Calculated properties

Compound, Theory, Remark, Computed Tauc gap [eV], Refractive index at 633 nm
amorphous Sn55Ge29Zn16 oxide, r2SCAN with HSE06's shift, a learned potential made the glass, 2.55, 1.974